Calculated properties

r²SCAN gives Sr₃AlHO₄ (I4/mcm) a quadrupole coupling size (O) of 1.42 MHz, a highest NQR line (O) of 0.419 MHz, a field gradient Vzz (H) of -0.145 ×10²¹ V/m², a field gradient's asymmetry (H) of 0.00, a quadrupole coupling size (H) of 0.010 MHz and a highest NQR line (H) of 0.008 MHz.